We ran DFT (r2SCAN) on ZrTiInAl (P4mm) and found that its mean interband ε2 from 800 to 2500 nm is 31.

We ran DFT (r2SCAN) on U₂Co₃Ge (P6₃/mmc) and found that its mean interband ε2 from 800 to 2500 nm is 46.

When Li₉Al₄Sn₅ (P3̄m1) is calculated with DFT (r2SCAN), the mean interband ε2 from 800 to 2500 nm is 33.

When La₂Y₂Si₂O (I4/mmm) is calculated with DFT (r2SCAN), the mean interband ε2 from 800 to 2500 nm is 18.

We ran DFT (r2SCAN) on MgV₆Ge₆ (P6/mmm) and found that its mean interband ε2 from 800 to 2500 nm is 40.

We ran DFT (r2SCAN) on NbCuGa (Amm2) and found that its mean interband ε2 from 800 to 2500 nm is 47.

We ran DFT (r2SCAN) on IrGaAl (Pnma) and found that its mean interband ε2 from 800 to 2500 nm is 6.8.

We ran DFT (r2SCAN) on La₂NiRh₂ (Cmce) and found that its mean interband ε2 from 800 to 2500 nm is 38.

When Hf2ZrNi4Ge4 (Immm) is calculated with DFT (r2SCAN), the mean interband ε2 from 800 to 2500 nm is 31.

When ZrPd₆Pt₂ (P4₂/mnm) is calculated with DFT (r2SCAN), the mean interband ε2 from 800 to 2500 nm is 45.

When Ba₂Ni₄InSn (P3̄m1) is calculated with DFT (r2SCAN), the mean interband ε2 from 800 to 2500 nm is 14.

When Ca₃MgPt₈ (R3m) is calculated with DFT (r2SCAN), the mean interband ε2 from 800 to 2500 nm is 40.